{"formula": "amorphous InGaZnO4", "case": "interstitial C, mean over sites, Fermi level at the valence band's top, against graphite", "xc": "r2SCAN", "remark": "the same calculation in HSE06 failed its lab check; a learned potential made the glass", "formation energy of the +2 charge state [eV]": -0.95, "formation energy of the 0 charge state [eV]": 3.04, "formation energy of the -2 charge state [eV]": 8.29}